Computed values

Within rev-vdW-DF2, acetylacetone (enol) adsorbed on bare W(110) (coverage 0.88 per nm², intact) is found to have a shortest O-W bond length between adsorbate and surface of 2.03 Å.
Within r²SCAN+rVV10, atomic O adsorbed on a free monolayer of WSe2 (coverage 0.66 per nm²) is found to have a shortest O-W bond length between adsorbate and surface of 1.99 Å.